{"formula": "In on Al's site near the interface of Al2O3 on As-terminated In0.5Ga0.5As(001)", "case": "0.4 Å into the amorphous Al2O3 from interface 1, the upper As-terminated (001) face of In0.5Ga0.5As against Al2O3, at a site bonded to 4 O", "xc": "HISS", "remark": "one site in one model; includes a wider rearrangement of the stack; not converged with the cell's size; the same calculation in HSE06 missed its lab check", "0/-2 CTL relative to the In₀.₅Ga₀.₅As VBM [eV]": 0.62}